When a surface Ti atom (bonded to 5 N, and to Cl of the adsorbate; 0.1 Å below the adsorbate-free surface's top heavy atom; one of 2 alike) beside intact adsorbed SiMe2Cl2 on pristine TiN (100) facet (coverage 0.86 per nm²) is calculated with r²SCAN on r²SCAN+rVV10 geometries (remark: partly dissociated, with a bond stretched by over 18%; at best metastable, as a reacted form is lower), the Bader charge on Ti in the ground state is 1.84 e and the final-state partial charge on Ti from Bader analysis, including the charge of the core hole is 1.46 e.